Computed values

[PET-MAD] Be₂CuPt (Fm3̄m, No. 225), temperature: 1600: difference between the largest and the smallest expansion along the cell's axes, from 300 K to 1600 K, in dynamics under a universal potential = 0.0 10⁻⁶/K